Calculated properties

| crystal | case | theory | remark | isotropic hfcc a(³¹P) [MHz] | anisotropic part of the ³¹P hyperfine tensor, (A∥ − a_iso)/2 [MHz] |
|---|---|---|---|---|---|
| 3C-gallium(III) phosphide | Mg–O defect pair (Mg_Ga–O_P), charge -1, spin 1/2, about Cs symmetry, nucleus: P with 4 Ga at 2.36 to 2.38 Å, 2.38 Å from the atom with the most spin | r2SCAN on HSE06 geometries | the isotropic part lacks core polarization | 62.5 | 11.2 |